Calculated properties

Q: What does optB86b-vdW give for a bilayer of WSSe (Se-W-S from the bottom) on WSSe (S-W-Se from the bottom) sliding from AbA BcB to AbA CaC stacking (under a vertical pressure of 4 GPa, sites lettered from the bottom, anions in capitals) (remark: not checked against measurements; sensitive to the choice of valence shells)?
A: The sliding energy barrier is 37.21 meV per unit cell, the lateral sliding barrier divided by the in-plane cell area is 4.115 meV Å⁻² and the maximum interlayer shear stress is 1109 MPa.